* tricarbonyl(1,3-cyclohexadiene)ruthenium adsorbed on amorphous SiO2 with 2.1 OSiMe3 and 2.1 OH per nm², undissociated, 0.69 molecules/nm²: HSE06-D3//r2SCAN+rVV10 (remark: not checked against measurements; one small patch, and a learned potential made the glass; the surface is metastable, as it has a lower form) ΔE_ads (negative means binding) -0.84 eV
* SiF2 on an unpassivated Si(100) wafer surface, p(2×2) with buckled dimers, undissociated, 0.85 molecules/nm²: ωB97M-V//r2SCAN+rVV10 (remark: the same calculation in r2SCAN+rVV10 missed its lab check) ΔE_ads (negative means binding) -1.90 eV
* MeSH adsorbed on bare α-Al2O3(0001), undissociated, 0.73 molecules/nm²: ωB97M-V//r2SCAN+rVV10 (remark: not checked against measurements) ΔE_ads (negative means binding) -1.28 eV
* atomic N adsorbed on fluorinated monoclinic HfO2(001), with 7.6 bridging F per nm², coverage of 0.95 nm⁻²: RPBE-D3//r2SCAN+rVV10 (remark: not checked against measurements; one of several forms of this termination; the surface is metastable, as it has a lower form; a bond of the surface opens) ΔE_ads (negative means binding) -1.69 eV, adsorption energy relative to ½ N2 3.37 eV
* aniline adsorbed on fluorinated wurtzite ZnO(10-10), with 11.9 F per nm², coverage 0.75 per nm², intact: RPBE-D3//r2SCAN+rVV10 (remark: not checked against measurements; the surface is metastable, as it has a lower form; a bond of the surface opens) ΔE_ads (negative means binding) -1.25 eV
* CO on O-precovered Ru(0001) (7.9 O/nm²), A = 1.02 nm²: optB88-vdW//rev-vdW-DF2 (remark: the same calculation in rev-vdW-DF2 missed its lab check on clean surfaces) binding energy to the surface (negative if bound) -1.60 eV, adsorption energy relative to that on the clean surface (positive = destabilized) 0.39 eV
* CH3C(CH2)CH3 adsorbate on Ru/Si-terminated RuSi(110) in the CsCl structure: RPBE//rev-vdW-DF2 (remark: the same calculation in rev-vdW-DF2 missed its lab check) binding energy to the surface (negative if bound) 0.25 eV, E_form using CH4 gas and H2 gas as references 3.93 eV
* PH3 adsorbed on 4H-SiC(0001) with monolayer H termination of the top Si atoms, undissociated, 1.02 molecules/nm²: r2SCAN+rVV10 (remark: not checked against measurements) ΔE_ads (negative means binding) -0.12 eV
* SiH(NMe2)3 adsorbed on hydroxylated bixbyite Y2O3(111), with 3.1 bridging OH per nm², undissociated, 0.52 molecules/nm²: rev-vdW-DF2//r2SCAN+rVV10 (remark: not checked against measurements) ΔE_ads (negative means binding) -0.91 eV